We ran r2SCAN on trigonal TlMnSbI₆ (space group P312, #149) and found that its hole mass (harmonic mean over directions) is 0.868 m_e and its largest spin moment on one atom is 4.634 μB.